DFT results

When Hf1 O8 Ru1 Ta1 Ti1 in P$\bar{1}$, no. 2 is calculated with r2SCAN, the average nearest-neighbor distance around Ru (CN = 6) is 2.063 Å.